PtNiCo4Fe2B4 [Amm2] was studied in PET-OMat-S (machine-learned potential) (remark: doubtful: the cell and its end members may not have kept one structure), where its ΔH_mix relative to FeCo2NiB2 (Fmm2) and FeCo2PtB2 (Fmm2) equals -2.069 meV/atom.